Simulation summary

Within unimolecular rate theory on PBE0-D3(BJ), gaseous Al(C2H5)2Cp (10 Pa in N2 diluent (100 Pa)) (remark: the same calculation in ωB97M-V missed its lab check on main-group rates) is found to have a log10 of the total one-step unimolecular decomposition rate in s⁻¹ (100 °C) of -9.3, a log10 of the total one-step unimolecular decomposition rate in s⁻¹ (200 °C) of -4.6, a log10 of the total one-step unimolecular decomposition rate in s⁻¹ (300 °C) of -1.5, a log10 of the total one-step unimolecular decomposition rate in s⁻¹ (400 °C) of 0.6 and a temperature at which the total one-step unimolecular decomposition rate reaches 0.01 s⁻¹ of 280 °C.

one V atom on free-standing pristine monolayer GaSe was studied in rev-vdW-DF2 on r2SCAN+rVV10 geometries (remark: the same calculation in r2SCAN+rVV10 missed its lab check; the highest hop lies on one face, not in the crossing), where its energy relative to the free atom (at the transition state for passing through) equals -1.29 eV.

the formation of [Ag(NH3)2]⁺ from [Ag(NH3)(H2O)]⁺ and NH3 in aqueous solution with release of H2O was studied in ωB97M-V/SMD//B3LYP-D4 with 12 explicit outer waters (remark: this method missed its lab check; the method's mean absolute error on like measurements is 1.8 log units), where its log10 of the binding constant at 25 °C equals 3.5 and its standard Gibbs energy of reaction at 25 °C equals -20.0 kJ/mol.

the gas-phase dissociative electron attachment e⁻ + 4-MeOC6H4NH2 → C7H7O⁻ (SMILES COc1cc[c]cc1) + NH2 (parent molecule: 4-methoxyaniline) was studied in PBE0-D3(BJ)//ωB97X-D3(BJ) (remark: not checked against measurements), where its thermochemical threshold energy at 0 K equals 3.48 eV.

the reaction Ni(cyclo[C(CHCH3)CHCHCHCH])(EtCp)* → Ni(EtCp)* + cyclo[C(CHCH3)CHCHCHCH]* on Ni-terminated δ-Ni2Si(100) (axes b < a < c) was studied in r2SCAN+rVV10//rev-vdW-DF2 (remark: the same calculation in rev-vdW-DF2 missed its lab check; the saddle has no imaginary mode on a rigid slab; the barrier may be too low, as DFT didn't follow the whole path), where its activation barrier from the adsorbed reactant equals 0.54 eV.

tetragonal Li4RhH4 (I4/m) (r²SCAN geometry) was studied in r2SCAN + Boltzmann transport with a constant mean free path (remark: not checked against measurements), where its transverse orbital magnetoresistance Δρ/ρ (averaged over three axes, with field times mean free path at 100 T nm) equals 0.26 %, its transverse orbital magnetoresistance Δρ/ρ (averaged over three axes, with field times mean free path at 1000 T nm) equals 11 %, its longitudinal orbital magnetoresistance Δρ/ρ (averaged over three axes, with field times mean free path at 100 T nm) equals 0.14 % and its longitudinal orbital magnetoresistance Δρ/ρ (averaged over three axes, with field times mean free path at 1000 T nm) equals 6.2 %.

Within DFT-r2SCAN, a Mo atom (bonded to 1 H at 1.89 Å, 1 O at 2.14 Å and 6 Mo at 2.61 to 3.21 Å; bonded to the added H; in the electrode's outer plane) at interstitial H (1.1 Å outside the electrode's outer plane) in a stack of amorphous Al2O3 between Mo(110) electrodes with 6.2 more O per nm² (remark: one small model of the interface; the stack has a lower, rebuilt form) is found to have a Bader charge of Mo (ground state) of 0.39 e.

fcc Ir(100) under a thin melt-quenched SiOCH layer (layer of 47 atoms per nm², mean of 2 samples, 118 Å² surface cell) was studied in PBEsol + Boltzmann transport (remark: the same calculation in r2SCAN missed its lab check; a learned potential made the layer), where its diffuseness 1 - p of electron scattering (share of drift momentum lost, 0 if specular) equals 0.613 and its added resistivity times thickness per surface of a thick film equals 4.50 μΩ cm nm.

Within optB88-vdW//rev-vdW-DF2, the reaction Ru(Me-amd)2* → Ru(CH3NC(CH2)NCH3)(Me-amd)* + H* on Ru(10-11) (Me-amd: N,N'-dimethylacetamidinate) (remark: the same calculation in rev-vdW-DF2 missed its lab check) is found to have an activation barrier from the adsorbed reactant of 0.33 eV.

Within HSE06 ΔSCF on r2SCAN+rVV10 geometries, a C atom (in C2H8NSi; bonded to 3 H and N; C-N 1.50 Å) of reacted SiH3(NMe2) (split into C2H8NSi (on O and Zn) and H (on Ga)) on bare a-InGaZnO4 (adsorbed at an areal density of 0.86/nm²) (remark: its lab check passed, but had no case like this; one small patch, and a learned potential made the glass; other products may be lower) is found to have a core-level C 1s binding energy (from the vacuum level of the adsorbate-free surface, calibrated to one measured line) of 291.92 eV.

Within RPBE//r2SCAN+rVV10, the removal of one surface atom as InF(g) on HF-adsorbed InP(110) (surface density 6.1 HF nm⁻², no preadsorbed species) (surface unit cell of 1.47 nm²) (remark: not checked against measurements; an upper bound) is found to have a removal energy (at the easiest site found, with any ligands taken from the surface) of 2.01 eV.

Within DFT-HSE06, an O atom (bonded to 2 Si at 1.63 Å with an angle of 128°; 3.4 Å from the defect's centre; 4.7 Å into the amorphous SiO2 from the interface) at a Si dangling bond (backed by three O) (charge 0; spin moment 1 μB; 3.1 Å into the amorphous SiO2 from the interface) in a stack of SiO2 on (001) silicon (remark: one small model of the interface) is found to have an intrinsic-atomic-orbital (IAO) charge of O (ground state) of -0.92 e.